Calculated properties

Formula; Symmetry; Functional; Result
Al₂₈Ga₁₈In₂N₄₈ doped with tin; -; VASP (PBEsol, Makov-Payne); "(+/−) depth -0.250 eV; correlation energy U 0.584 eV; optical ionisation energy 0.951 eV"
H|Ge1Si1|CCH at −2.5% strain with 20×10¹² holes per cm²; -; VASP (PBE, rigid bands); Stark shift of the gap 56 meV
tetragonal BaNiSn₃ intermetallic; I4mm; r2SCAN; energy of formation -0.49 eV per atom
hexagonal Ca₃GeO₅; P6₃mc; r2SCAN; volume 13.4 Å³ per atom